Calculated properties

We ran HSE06 on calcite-type AlBO3 (R-3c) and found that its calculated E_gap is 7.95 eV.

When BiLaO4 (P2/c) (element: O) is calculated with r²SCAN, the energy to create one oxygen vacancy on a crystal facet is 0.02 eV.

We ran RPA, on RPBE's structures on the AlPd2Sc (112) surface (I4/mmm) (sites: 1) and found that its RPA adsorption energy of H is -0.56 eV, its E_ads^RPA(CO) is -1.19 eV and its atomic hydrogen adsorption energy minus CO adsorption energy within the random-phase approximation (RPA) is 0.63 eV.

We ran HSE06 on Ba3Cr4P4 (I4/mmm) and found that its calculated E_gap is 0.00 eV.

When the (100) surface of Zr8ZnAl5 (Cmmm) is calculated with r²SCAN, the E_surf is 1.95 J/m².

We ran r²SCAN on the BCo2Fe (001) surface (Pnma) and found that its E_surf is 2.66 J/m².

When SrNd3Os4Si12 (Imm2) is calculated with r²SCAN, the rigidity modulus is 64 GPa and the Young's modulus E is 163 GPa.

When interstitial H (H_i) in D019 Ir3W (P6_3/mmc) is calculated with r²SCAN, the binding energy of a single interstitial H atom is -1.13 eV, the excess volume of the cell with one added H atom over the pristine cell is 2.5 Å^3 and the change in total cell magnetisation on addition of one hydrogen atom is 0.00 μ_B.

When Ba6Bi3KSrTe3 (R3) is calculated with r2SCAN+rVV10, the rigidity modulus is 16 GPa and the Young's modulus E is 41 GPa.

We ran r2SCAN+rVV10 on As4O8 (C2/c) and found that its E_f is -1.23 eV/atom. Measurements on As2O4 (phase not stated) find a formation enthalpy of -734.8 kJ/mol (298 K).

We ran r²SCAN on TaPtAl (F-43m) and found that its optical dielectric constant calculated with r2SCAN is 19.64.

When ordered Hg0.5Cd0.25Zn0.25Te (I-42m) is calculated with HSE06, the calculated min. direct gap is 0.84 eV and the calculated E_g^SOC is 0.54 eV.

When the Bi3O11Pd3 (100) surface (Pn-3) is calculated with r²SCAN, the work function is 5.54 eV.

We ran r²SCAN on Ga4NbZr (Pmc2_1) and found that its bulk modulus B is 126 GPa.

We ran r²SCAN on MnNb35N18 (Cm) and found that its rigidity modulus is 128 GPa and its Young's modulus E is 330 GPa.

We ran r²SCAN on B2Hf3Te (P6_3/mmc) (remark: with most of the surface rearranged) and found that its Wulff-shape surface energy Σγ_hkl A_hkl/ΣA_hkl is 1.42 J/m², its surface area fraction of the dominant form on the equilibrium crystal shape is 39 %, its Wulff shape flatness is 1.76, its elongation of the equilibrium crystal habit is 1, its sphericity of the Wulff shape is 0.89 and its formation energy of a 5 nm nanoparticle is -0.551 eV/atom.

We ran r²SCAN on Lu6Os6Ga16Si (Fm-3m) and found that its net spin moment is 0.00 μB per atom.

When Ca3Cd2O5 (R-3m) is calculated with r2SCAN+rVV10, the E_f is -2.50 eV/atom.

When BaHgSe2 (Pmc2_1) is calculated with r2SCAN+rVV10, the mass density is 6.64 g/cm3, the energy above the lowest-energy combination of other phases is -15 meV atom⁻¹ and the cohesive energy (E_coh) is 3.46 eV/atom.

When AlMnZr (Cmcm) is calculated with r2SCAN, from the Fermi surface, the mean free-carrier plasma frequency ω_pl is 1.50 eV.

We ran band alignment (HSE06, as a correction to r2SCAN+rVV10) on the (001) surface of Cs2WS4 (Pnma) (against: water) and found that its energy difference E_C − E(H⁺/H₂) at pH 7 (HSE06, vacuum scale) is 1.52 eV, its VBM offset below the O₂/H₂O redox level at pH 7 (HSE06) is 0.26 eV and its lower of the HER and OER driving forces at pH 7 for the most stable facet (HSE06) is 0.26 eV.

When Sc2Fe3Al (P63/mmc) is calculated with r²SCAN, the E_f is -0.26 eV/atom.

We ran r2SCAN, with faces that a learned potential relaxed and DFT didn't on Cu3Li5NaSn3 (P3m1) and found that its nanoparticle formation energy ΔE_f at a size of 5 nm, using slab models relaxed only with a machine-learned interatomic potential is -0.200 eV/atom.

We ran r2SCAN+rVV10 on Ga4Li2MgSe8 (P-4) and found that its volume per atom is 24.2 Å3/atom.